Simulation summary

[r2SCAN+D3(BJ)] AsO2 [Pmna], at 4.5 GPa: density of states within about 0.4 eV of the Fermi level = 0.017 states/eV per atom
[r2SCAN+rVV10] L12 CrPd3 [Pm-3m], +0.8% biaxial strain in the (001) plane: density of states within about 0.4 eV of the Fermi level = 1.087 states/eV per atom, largest spin moment on one atom = 3.541 μB, energy relative to the unstrained cell = 0.915 meV/atom, mean in-plane stress, positive in tension = 1.220 GPa
[HSE06] BaMg2 [C2/c]: density of states within about 0.4 eV of the Fermi level = 0.765 states/eV per atom
[r2SCAN+D3(BJ)] Ti₅SSe₈Te [P3m1, #156]: density of states within about 0.4 eV of the Fermi level = 0.330 states/eV per atom
[optB88-vdW] MnCu14Sn [P4/mmm]: density of states within about 0.4 eV of the Fermi level = 0.377 states/eV per atom, spin polarisation near the Fermi level = -20.04 %, largest spin moment on one atom = 3.651 μB
[v2-sregTM] Mg3PdAu5Zn3 [Imm2], +1.5% uniaxial strain along [100]: density of states within about 0.4 eV of the Fermi level = 0.266 states/eV per atom
[PBEsol] Au₃AgIn₃Sn₂ [C222₁, #20]: density of states within about 0.4 eV of the Fermi level = 0.362 states/eV per atom
[LDA] Ta₂Pt₉Ni [P4/mmm, #123]: density of states within about 0.4 eV of the Fermi level = 0.796 states/eV per atom, spin polarisation near the Fermi level = -14.15 %, largest spin moment on one atom = 0.310 μB
[PBEsol] ScVTa2O8 [P2], -3% biaxial strain in the (001) plane: density of states within about 0.4 eV of the Fermi level = 0.296 states/eV per atom, spin polarisation near the Fermi level = 99.87 %, largest spin moment on one atom = 1.718 μB, energy relative to the unstrained cell = 22.67 meV/atom, mean in-plane stress, positive in tension = -10.80 GPa
[TPSS] Ga₄Al₄AsPSb₆ [Cm, #8], pressurized to 3 GPa: density of states within about 0.4 eV of the Fermi level = 0.049 states/eV per atom
[MS2] AgSbH₆ [P4/mmm, #123], ordered P4/mmm structure with 67% unlike-atom pairs: density of states within about 0.4 eV of the Fermi level = 0.134 states/eV per atom
[r2SCAN] Hf₄MoSi₃ [I4/mcm, #140], +0.8% (110) biaxial strain: density of states within about 0.4 eV of the Fermi level = 0.491 states/eV per atom, energy relative to the unstrained cell = 2.428 meV/atom, mean in-plane stress, positive in tension = 2.833 GPa
[HSE06] HfZr₃SiC₂ [Cmcm, #63]: density of states within about 0.4 eV of the Fermi level = 0.339 states/eV per atom
[HSE06] ZrMn₆GaPb₅ [P-6m2, #187] (remark: not the ground state): density of states within about 0.4 eV of the Fermi level = 0.378 states/eV per atom, spin polarisation near the Fermi level = -13.58 %, largest spin moment on one atom = 4.305 μB
[r2SCAN] WNb₁₀ [C2/m, #12], keeping the WMo₁₀ lattice: density of states within about 0.4 eV of the Fermi level = 1.077 states/eV per atom
[rSCAN] Zr₂W₃TiC₆ [P4mm, #99], keeping the Ta₂W₃TiC₆ lattice: density of states within about 0.4 eV of the Fermi level = 0.339 states/eV per atom